Computed values

Compound  Symmetry  System  Theory  VBM depth below vacuum [eV]
HfS2Cl2  -  isolated sheet  HSE06 hybrid DFT  6.78
monoclinic Ba2AuN2(010)  #15  t_film = 4.3 Å  r2SCAN+D4  1.65
In4Se3S  P2/m  sheet, 2 layers  vdW-DF2  6.04
MgCdZnTe3  Imm2  (010) surface, 8.9 Å film  mTASK  5.71
SnAs  R3m  sheet, 1 layer  DFT-LDA  5.53
RbKAuAs  Ama2  (110) surface, 9.7 Å film  DFT (PBEsol)  1.81
orthorhombic Li9BiSb2(001)  #71  t_film = 20.8 Å  TASK  3.74
BaSrBiAt  R3m  (11-20) surface, 7.5 Å film  r2SCAN meta-GGA  3.34
rhombohedral PbAt2  #166  isolated sheet, 1-layer slab  TASK  6.23
hexagonal ordered Na0.5Li0.5O(11-20)  #194  t_film = 8.2 Å  HISS  5.36
cubic SrCaGe(110)  #216  t_film = 5.2 Å  PBEsol+D3(BJ)  2.04
trigonal Si3CGe2(11-20)  #156  t_film = 3.6 Å  rev-vdW-DF2  5.01